Calculated properties

compound  space group  system  method  remark  result
NbMoSi  Pnma  neutral Mo vacancy, 24-atom cell, from the pure elements  r2SCAN  -  defect formation enthalpy ΔH_f 1.4 eV
trigonal Sr₃Mn₂FeO₉  P3m1, #156  sodium substituting for strontium (NaSr) (site 2 of 3), 1 in every 9 substituted  PBEsol  -  substitution energy E_sub 4.1 eV
monoclinic MgMnBi₂S₄Br₂(100) surface  C2/m, #12  12.5 Å thick layer  r2SCAN  not the ground state  electron affinity χ 3.9 eV
monoclinic MgMnBi₂S₄Cl₂  C2/m, #12  -  PBEsol  not the ground state  hole eff. mass (directional harmonic avg.) 0.729 mₑ; G_H 25.24 GPa; modulus of elasticity (Hill average) 63.66 GPa; maximum atom-resolved spin moment 4.199 μ_B; Poisson's ratio (Hill) 0.261; speed of sound (longitudinal, polycrystalline) 3.838 km s⁻¹
orthorhombic KP(100) surface  P2₁2₁2₁, #19  6.0 Å thick layer  HSE06  -  theoretical minimum direct band gap 1.568 eV
tetragonal TaCu(100) surface  P4/nmm, #129  11.1 Å thick layer  PBEsol  -  density of states within about 0.2 eV of the Fermi energy 0.744 states/eV per atom
orthorhombic ZrPdSi  Pnma, #62  neutral silver at an interstitial site (Agᵢ), periodic cell with 24 atoms  PBEsol  -  theoretical HOMO-LUMO energy gap ΔE_HL 0.000 eV
HfCo2Al5  I4/mmm  (100) surface, 9.8 Å film  r2SCAN  -  surface formation energy 2.2 J/m2
tetragonal BaZn₂AsSb  P4/nmm, #129  -  PET-OMAD-S (machine-learned potential)  -  elastic constant C44 30.22 GPa; Poisson's ratio (Hill) 0.329; speed of sound (longitudinal, polycrystalline) 3.551 km s⁻¹; polycrystalline transverse sound velocity 1.792 km s⁻¹; Debye temperature Θ_D from the average sound velocity 208.4 K
triclinic Cd₂Hg₂Se₃Te  P1, #1  silver substituting for mercury (AgHg) (next to 2 Se and 2 Te), 1 in every 8 substituted  HSE06  -  theoretical largest energy gap near the Fermi level 0.326 eV; theoretical HOMO-LUMO energy gap ΔE_HL 0.000 eV
wolframite InNbO₄  -  -  DD-RSH-CAM  -  theoretical largest energy gap near the Fermi level 5.921 eV; theoretical HOMO-LUMO energy gap ΔE_HL 5.921 eV
triclinic Pb₃CdSn₂S₆  P-1, #2  antimony substituting for lead (SbPb) (site 1 of 2), 1 in every 9 substituted  PBEsol  -  theoretical largest energy gap near the Fermi level 0.343 eV; theoretical HOMO-LUMO energy gap ΔE_HL 0.000 eV